Formula & System & Theory & Remark & Activation energy from the adsorbed reactant [eV] \\
\hline
surface decomposition of SiCl$_{2}$F* to SiCl$_{2}$* + F* on the Si termination of tetragonal-phase MoSi$_{2}$(112) & - & RPBE//rev-vdW-DF2 & the saddle has no imaginary mode on a rigid slab & 0.74 \\
the reaction CCCCC* → CCCC* + C* on Si-terminated PtSi(011) (axes b < a < c) & - & rev-vdW-DF2 & this method missed its lab check; a much lower path may exist & 2.25 \\
reaction Rh(acac)(CO)* → Rh(CO)* + acac* on Si-terminated MnP-type RhSi(011) (axes b < a < c) & acac: acetylacetonate & r²SCAN+rVV10//rev-vdW-DF2 & the same calculation in rev-vdW-DF2 missed its lab check & 1.12 \\
CH$_{3}$C(CH)N* fragmentation step giving CH$_{3}$CN* + CH* on an W(110) slab & - & optB88-vdW//rev-vdW-DF2 & the same calculation in rev-vdW-DF2 missed its lab check & 0.73 \\